DFT results

Calculations on orthorhombic ZnGeN2 with PBEsol (remark: doubtful: it includes the strain energy of another functional's geometry) yield a formation energy from the elements of -0.3 eV/atom.

With PBEsol, we obtain for NbMoN2 in P-6m2 a formation energy from the elements of -0.9 eV/atom.